formula	system	method	remark	result
noncrystalline SiO2 surface with 4.1 OH per 100 Å²	etch step (*O)Si(OH)3 + H2O(g) + NH3(g) → *OH + NH3(g) + Si(OH)4(g) (H2O breaking the last Si-O back bond, with NH3 as the proton's relay; once the site has reacted with 2 H2O), at the Si that starts bonded to O at 1.60, O at 1.61, O at 1.63 and O at 1.64 Å, whose 1.63 Å bond breaks, 1.45 nm² cell	HSE06-D3(BJ)//r2SCAN+rVV10	not checked against measurements; one patch of a glass that a learned potential made; one site of one small amorphous model; the reference surface relaxed to a lower form; the surface is metastable, as it has a lower form	pre-reaction coadsorption energy of the two molecules (negative values indicate binding) -1.46 eV; overall reaction energy (isolated reactants to isolated products) 0.93 eV; reaction energy from separated reactants to separated products at the most favorable site found 0.80 eV; E(adsorbed products) − E(separated reactants) -1.11 eV; energy change on desorption of both gaseous product molecules 2.04 eV
β-Si3N4(0001) surface with 6.0 NH2 groups and 6.0 NH groups per nm²	etch step (*N)2(*NH)SiH + HF(g) + H2O(g) → (*N)2(*NH)SiF + H2(g) + H2O(g) (HF replacing H, with H2O as the proton's relay), 1.50 nm² cell	rev-vdW-DF2//r2SCAN+rVV10	not checked against measurements	pre-reaction coadsorption energy of the two molecules (negative values indicate binding) -1.33 eV